DFT results

MnFe2B (space group Pnma), (121) surface by DFT-PBEsol => E_vac − EF 4.8 eV
Y6Rh5Cu (1 1 2) surface (space group Cmmm, orthorhombic) by DFT (r2SCAN) => E_vac − EF 3.1 eV
HfNb5C4 (1 1 -1) surface (space group C2/m, monoclinic) by DFT (r2SCAN) => E_vac − EF 3.4 eV
Mo4CP2 (1 1 1) surface (space group Pbam, orthorhombic) by DFT (r2SCAN) => E_vac − EF 4.3 eV
TmFePd6 (1 1 1) surface (space group P4/mmm, tetragonal) by DFT (r2SCAN) => E_vac − EF 4.3 eV
NaCaNi2Ti8N12 (1 0 0) surface (space group C2/m, monoclinic) by DFT (r2SCAN) => E_vac − EF 4.2 eV
V2PdAu2 (space group C2/m), (11-1) surface by DFT (r2SCAN) => E_vac − EF 3.8 eV
Co3NiAlSi3 (1 0 -2) surface (space group P2_1, monoclinic), ISPIN = 1 by DFT (r2SCAN) => E_vac − EF 5.0 eV
Ni2VGa (space group Fm-3m), (110) surface, no spin by DFT (r2SCAN) => E_vac − EF 4.7 eV
ScFe2Ir4Zn (1 1 1) surface (space group P4/mmm, tetragonal) by DFT (r2SCAN) => E_vac − EF 4.3 eV
Sc2Mn3Ni (space group R-3m), (01-12) surface by DFT (r2SCAN) => E_vac − EF 3.7 eV
Pd2TiO6 (0 1 0) surface (space group Cmmm, orthorhombic) by DFT (r2SCAN) => E_vac − EF 6.8 eV
HgCd2 (1 1 1) surface (space group I4/mmm, tetragonal) by DFT (r2SCAN) => E_vac − EF 4.0 eV
ScNi3H (10-13) surface (space group P6_3/mmc, hexagonal), ISPIN = 1 by DFT (r2SCAN) => E_vac − EF 4.0 eV
MnIrSi (1 0 0) surface (space group Pnma, orthorhombic) by DFT (r2SCAN) => E_vac − EF 3.8 eV
VFeP (1 1 2) surface (space group Pnma, orthorhombic) by DFT (r2SCAN) => E_vac − EF 4.5 eV
MgNiAs (1 0 0) surface (space group Pnma, orthorhombic), ISPIN = 1 by DFT (r2SCAN) => E_vac − EF 3.1 eV
Nb3Mn3ZnSi2 (20-21) surface (space group P-62m, hexagonal) by DFT (r2SCAN) => E_vac − EF 4.3 eV
Fe7As17 (1 1 -1) surface (space group C2/m, monoclinic) by DFT (r2SCAN) => E_vac − EF 4.8 eV
ZrWN2 (space group P21/m), (10-1) surface by DFT (r2SCAN) => E_vac − EF 2.8 eV
α-Ti2O3 (0001) surface by DFT (r2SCAN) => E_vac − EF 3.4 eV [expt.: Ti2O3 (R-3c): work function 3.9 eV (single crystal, (10-12) face, UHV cleaved)]
CaMn2Ge2H (1 1 3) surface (space group P4/mmm, tetragonal) by DFT (r2SCAN) => E_vac − EF 4.0 eV
VAu4 (1 1 0) surface (space group I4/m, tetragonal) by DFT (r2SCAN) => E_vac − EF 4.9 eV
HfTi2Co4Sn2Sb (1 0 0) surface (space group Imm2, orthorhombic) by DFT-PBEsol => E_vac − EF 4.2 eV
Mn2Co3Ge (10-17) surface (space group R-3m, rhombohedral) by DFT (r2SCAN) => E_vac − EF 4.7 eV
BaMgSb2 (3 0 1) surface (space group Pnma, orthorhombic) by r2SCAN+rVV10 => E_vac − EF 3.1 eV
PrZn3 (space group Pnma), (211) surface by DFT (r2SCAN) => E_vac − EF 3.5 eV
Fe6Ga2B (0 1 2) surface (space group Pnnm, orthorhombic) by DFT (r2SCAN) => E_vac − EF 4.3 eV
HfTi5C6 (1 3 1) surface (space group C2/m, monoclinic) by DFT (r2SCAN) => E_vac − EF 4.5 eV
Mn2Fe2Co (01-15) surface (space group R-3m, rhombohedral) by DFT (r2SCAN) => E_vac − EF 4.4 eV
D03 Ta3W (2 1 0) surface by DFT (r2SCAN) => E_vac − EF 4.1 eV
La2BiS (10-10) surface (space group P6_3/mmc, hexagonal) by DFT (r2SCAN) => E_vac − EF 3.5 eV